## CaMn2P2 [I4/mmm], spins alternating (110) planes
SOGGA11 results
net magnetic moment μ: 0.00 μ_B/atom